When the (100) surface of CaMnZn2 (P4/nmm) (8.1 Å film) is calculated with DFT (LDA), the E<sub>vac</sub> − E<sub>F</sub> is 1.9 eV.